* monoclinic HfO$_{2}$, Ir substitutional on Hf, charge +2, spin 3/2, about C1 symmetry, nucleus: O with 1 Ir at 1.93 Å and 2 Hf at 2.13 Å, 1.93 Å from the atom with the most spin: HSE06 hybrid DFT (remark: the ground state is unsure) ¹⁷O HFC principal value A$_{ii}$ (lowest in magnitude) -0.74 MHz, intermediate-magnitude principal value of the ¹⁷O hyperfine tensor 4.02 MHz, principal component of A(¹⁷O) with the largest absolute value -17.6 MHz, core-polarization contribution to the ¹⁷O isotropic hyperfine coupling constant 5.61 MHz